{"formula": "single-layer TiS₃ supported on Pt (100)", "xc": "r2SCAN+rVV10", "remark": "the sheet didn't stay whole", "unrelaxed separation energy per unit area [J m⁻²]": 2.11, "interlayer distance [Å]": 2.17, "WF of the contact [eV]": 5.82, "vacuum level with the sheet relative to that without it [eV]": -0.937}
{"formula": "Sb (0001) (R3̄m)/CsAu (110) (Pm3̄m)", "xc": "r2SCAN+rVV10", "remark": "this method failed a lab check: work of separation", "ideal work of separation (W_sep) [J m⁻²]": 0.438}
{"formula": "AuSn (101̄1) (P6₃/mmc)/BiPO₄ (101̄0) (P3₁21)", "xc": "r2SCAN+rVV10", "closest atomic contact across the interface [Å]": 2.11}
{"formula": "BaMg₂P₂ (101̄1) (P3̄m1)/GeTe (100) (Fm3̄m)", "xc": "r2SCAN+rVV10", "ideal work of separation (W_sep) [J m⁻²]": 0.738, "closest atomic contact across the interface [Å]": 2.55, "potential step due to the interface dipole [eV]": -1.51}
{"formula": "Ca₄Sb₂O (001) (I4/mmm)/SrTe (100) (Fm3̄m), lattice match 2", "xc": "r2SCAN+rVV10", "ideal work of separation (W_sep) [J m⁻²]": 0.373, "closest atomic contact across the interface [Å]": 3.51, "potential step due to the interface dipole [eV]": 0.243}
{"formula": "LaP (100) (Fm3̄m)/BaSnO₃ (100) (Pm3̄m), lattice match 3", "xc": "r2SCAN+rVV10", "ideal work of separation (W_sep) [J m⁻²]": 1.20, "closest atomic contact across the interface [Å]": 2.44, "potential step due to the interface dipole [eV]": -0.372}
{"formula": "Rb₂PtS₂ (001) (Immm) grown on AlAs (100) (F4̄3m), lattice match 2", "xc": "r2SCAN+rVV10 with HSE06 band edges", "band offset VBM(Rb₂PtS₂) − VBM(AlAs) [eV]": 0.954, "band offset CBM(Rb₂PtS₂) − CBM(AlAs) [eV]": 1.38}
{"formula": "R-3m YOF(0001) on P-3m1 CaCd2As2(0001)", "xc": "r2SCAN+rVV10 with HSE06 band edges", "band offset VBM(YOF) − VBM(CaCd₂As₂) [eV]": -3.77, "band offset CBM(YOF) − CBM(CaCd₂As₂) [eV]": 1.99}
{"formula": "NdSe (100) (Fm3̄m)/HfSi₂ (010) (Cmcm)", "xc": "r2SCAN+rVV10", "ideal work of separation (W_sep) [J m⁻²]": 2.29, "closest atomic contact across the interface [Å]": 2.84, "Φ(NdSe) − Φ(HfSi₂) [eV]": -2.61}
{"formula": "MoSe₂ (0001) (P6₃/mmc) grown on BaSnO₃ (100) (Pm3̄m)", "xc": "r2SCAN+rVV10 with HSE06 band edges", "band offset VBM(MoSe₂) − VBM(BaSnO₃) [eV]": 1.06, "band offset CBM(MoSe₂) − CBM(BaSnO₃) [eV]": -0.122}
{"formula": "Sb₂Se₃ (101) (Pnma) grown on KYS₂ (101̄4) (R3̄m)", "xc": "r2SCAN+rVV10 with HSE06 band edges", "band offset VBM(Sb₂Se₃) − VBM(KYS₂) [eV]": 0.209, "band offset CBM(Sb₂Se₃) − CBM(KYS₂) [eV]": -1.70}
{"formula": "a-HfO₂–Ir₃Au interface", "xc": "r²SCAN", "remark": "a learned potential made the glass", "work function of the separated electrode [eV]": 4.99, "unrelaxed interfacial separation energy per unit area [J m⁻²]": 1.01}
{"formula": "tetragonal Fe₂Co₃", "sg": "I4/mmm", "case": "partner: Ag(001), face: (0 0 1)", "xc": "r2SCAN+rVV10", "adhesion energy per unit area on Ag(001) calculated with r2SCAN+rVV10 [J m⁻²]": 3.26, "ratio of work of adhesion to work of cohesion for the interface with Ag(001) (DFT, r2SCAN+rVV10)": 1.277, "interface energy with Ag(001) (r2SCAN+rVV10) [J m⁻²]": 1.17}
{"formula": "W (110) (Im3̄m)/PdTe₂ (0001) (P3̄m1)", "xc": "r2SCAN+rVV10", "ideal work of separation (W_sep) [J m⁻²]": 2.45, "closest atomic contact across the interface [Å]": 2.67, "Φ(W) − Φ(PdTe₂) [eV]": 0.0864}
{"formula": "Ni₂Si (101) (Pnma)/Cu (111) (Fm3̄m), lattice match 3", "xc": "r2SCAN+rVV10", "ideal work of separation (W_sep) [J m⁻²]": 3.46, "closest atomic contact across the interface [Å]": 2.26, "Φ(Ni₂Si) − Φ(Cu) [eV]": -0.0340}
{"formula": "TaMoN (001) (P4/nmm)/PbPo (100) (Fm3̄m)", "xc": "r2SCAN+rVV10", "remark": "this method failed a lab check: work of separation", "ideal work of separation (W_sep) [J m⁻²]": 0.848}
{"formula": "Fd-3m LuIr2(110) on Fm-3m CaF2(110)", "xc": "r2SCAN+rVV10", "closest atomic contact across the interface [Å]": 2.22, "potential step due to the interface dipole [eV]": 2.31}
{"formula": "In0.3125Ga0.6875As/Al0.4375Ga0.5625As0.75Sb0.25 on GaAs(001)", "xc": "HSE06 + SOC", "band offset CBM(Al₀.₄₃₇₅Ga₀.₅₆₂₅As₀.₇₅Sb₀.₂₅) − CBM(In₀.₃₁₂₅Ga₀.₆₈₇₅As) [eV]": 0.630, "band offset VBM(In₀.₃₁₂₅Ga₀.₆₈₇₅As) − VBM(Al₀.₄₃₇₅Ga₀.₅₆₂₅As₀.₇₅Sb₀.₂₅) [eV]": -0.0551, "theoretical band gap Eg of In₀.₃₁₂₅Ga₀.₆₈₇₅As [eV]": 0.878, "theoretical band gap Eg of Al₀.₄₃₇₅Ga₀.₅₆₂₅As₀.₇₅Sb₀.₂₅ [eV]": 1.45}
{"formula": "TiGe2 on Ga2AsSb(110)", "xc": "r2SCAN with HSE06 band edges", "remark": "this method failed a lab check: a barrier's change between two contacts on one III–V crystal; this method failed a lab check: a barrier's change between two nitrides or other such compounds on Si or Ge", "electron barrier height [eV]": 0.0640, "hole barrier height [eV]": 0.348}
{"formula": "Ag (111)–rock salt-structured CaO (001) interface", "xc": "r2SCAN+rVV10", "remark": "this method failed a lab check: a work of adhesion's change between two substrates", "separation work [J m⁻²]": 0.740, "adhesion work (no more than twice the surface energy of the metal) [J m⁻²]": 0.739, "angle of contact [°]": 114}
{"formula": "Co (0001)–Ti-terminated tetragonal perovskite-structured PbTiO₃ (100) interface", "xc": "r2SCAN+rVV10", "interfacial distance [Å]": 1.88}
{"formula": "Ti₂InN (0001) (P6₃/mmc)/BaS (100) (Fm3̄m), lattice match 2", "xc": "r2SCAN+rVV10", "remark": "this method failed a lab check: work of separation", "ideal work of separation (W_sep) [J m⁻²]": 1.27}
{"formula": "GaAs (110) (F4̄3m)/SrTiO₃ (110) (Pm3̄m), lattice match 4", "xc": "r2SCAN+rVV10", "ideal work of separation (W_sep) [J m⁻²]": 0.534, "closest atomic contact across the interface [Å]": 1.81, "potential step due to the interface dipole [eV]": 0.0988}
{"formula": "Imm2 Cu2GeTe3(010) on F-43m InP(110)", "xc": "r2SCAN+rVV10", "remark": "this method failed a lab check: work of separation", "ideal work of separation (W_sep) [J m⁻²]": 1.25}
{"formula": "F-43m YPtSb(110) on F-43m ThNiSn(110)", "xc": "r2SCAN+rVV10", "ideal work of separation (W_sep) [J m⁻²]": 3.13, "closest atomic contact across the interface [Å]": 2.83, "potential step due to the interface dipole [eV]": 0.415}
{"formula": "Ba₃MgNb₂O₉ (112̄0) (P3̄m1)/MnF₂ (110) (P4₂/mnm), lattice match 2", "xc": "r2SCAN+rVV10", "ideal work of separation (W_sep) [J m⁻²]": 1.40, "closest atomic contact across the interface [Å]": 1.99, "potential step due to the interface dipole [eV]": -0.754}
{"formula": "Al₂O₃ (0001) (R3̄c) grown on TiS₂ (0001) (P3̄m1)", "xc": "r2SCAN+rVV10 with HSE06 band edges", "band offset VBM(Al₂O₃) − VBM(TiS₂) [eV]": -0.843, "band offset CBM(Al₂O₃) − CBM(TiS₂) [eV]": 6.74}
{"formula": "Ba(110) on Hf-ended SrHfO3(101) (orthorhombic perovskite structure)", "xc": "r2SCAN+rVV10", "interfacial distance [Å]": 1.98}
{"formula": "GaSb (110) (F4̄3m)/LaYO₃ (001) (Pnma)", "xc": "r2SCAN+rVV10", "ideal work of separation (W_sep) [J m⁻²]": 1.40, "closest atomic contact across the interface [Å]": 1.92}
{"formula": "In0.25Ga0.75As/In0.5Al0.5As on InP(001)", "xc": "HSE06 + SOC", "band offset CBM(In₀.₅Al₀.₅As) − CBM(In₀.₂₅Ga₀.₇₅As) [eV]": 0.448, "band offset VBM(In₀.₂₅Ga₀.₇₅As) − VBM(In₀.₅Al₀.₅As) [eV]": 0.373, "theoretical band gap Eg of In₀.₂₅Ga₀.₇₅As [eV]": 0.609, "theoretical band gap Eg of In₀.₅Al₀.₅As [eV]": 1.43}
{"formula": "P63/m Si3N4(10-10) on R-3m RbLaO2(10-14), fit 2", "xc": "r2SCAN+rVV10", "ideal work of separation (W_sep) [J m⁻²]": 2.71, "closest atomic contact across the interface [Å]": 1.64, "potential step due to the interface dipole [eV]": 3.31}
{"formula": "CuInTe₂ (001) (I4̄2d) grown on SrTiN₂ (001) (P4/nmm)", "xc": "r2SCAN+rVV10 with HSE06 band edges", "band offset VBM(CuInTe₂) − VBM(SrTiN₂) [eV]": 0.251, "band offset CBM(CuInTe₂) − CBM(SrTiN₂) [eV]": -0.835}